DFT results

- R-niobium(V) oxide (space group C2/m): LDA E − E(Pbam) -17.28 meV per atom
- cubic PbZrO3 (space group Pm-3m): PBEsol E − E(Pbam) 56.53 meV per atom
- tetragonal Ta2O5 (tantala) (space group I4/mmm): MACE-MPA-0 (machine-learned potential) E − E(Pbam) 48.60 meV per atom